According to WC, CrNb$_{4}$Si$_{3}$ [I4/mcm, tetragonal] has a D(E) averaged from about 0.4 eV below to about 0.4 eV above E$_{F}$ of 0.651 states/eV per atom.
At the rev-vdW-DF2 level, Se on the Mo site in cubic MoBaO$_{3}$ (with 12.5% selenium) shows a D(E) averaged from about 0.4 eV below to about 0.4 eV above E$_{F}$ of 0.386 states/eV per atom.